Simulation summary

- C₂₀H₂₃N₃O₇ [P1]: r2SCAN+rVV10 electron effective mass 5.80 m_e